DFT results

compound; space group; system; functional; N(E) within ~0.4 eV of EF [states/eV per atom]
Si2CGe; P3m1; -1.5% biaxial strain in the (0001) plane; RPBE; 0.200
N3 Nb1 Ta2; P-62m; +3% uniaxial strain along [0001]; DFT-PBE; 0.115